| crystal | symmetry | functional | remark | B/G | longitudinal acoustic velocity [km/s] | shear wave velocity [km/s] | Debye-averaged speed of sound [km/s] | Debye characteristic temperature [K] | minimum lattice thermal conductivity [W m-1 K-1] |
|---|---|---|---|---|---|---|---|---|---|
| Al2MnRu3 | No. 65 | r²SCAN | metallic, and in good metals electrons carry most of the heat | 1.71 | 6.68 | 3.83 | 4.26 | 535 | 1.4 |